Simulation summary

Formula; System; Method; Remark; Result
anatase TiO2 with 1 Ba for Ti and 1 O vacancy in 12 formula units; lowest arrangement found, stress-free, space group P1; DFT-PBEsol; "not checked against measurements; the anatase cell is partly reconstructed"; "wavenumber of the lowest-lying optic mode at the Brillouin-zone centre (35-atom cell, no LO–TO splitting) 45 1/cm; highest optic-mode wavenumber at the Brillouin-zone centre (cell of 35 atoms, LO–TO splitting omitted) 907 1/cm"
CrO2Cl⁻(g) → CrOCl(g) + O⁻(g); -; ωB97M-V//ωB97X-D3(BJ); "not checked against measurements; unsure, as CCSD(T) disagrees; the double hybrid and the other functionals disagree"; D(0 K) 6.32 eV